Task: estimate the HSE12 result for hexagonal MgAlB4 in P6/mmm.
Answer: N(E) within ~0.2 eV of E_F 0.073 states/eV per atom